{"formula": "GaAuHf", "sg": "P-6m2, #187", "case": "relaxed using the r2SCAN functional", "xc": "LAK", "average Fermi velocity [×10⁵ m/s]": 4.63}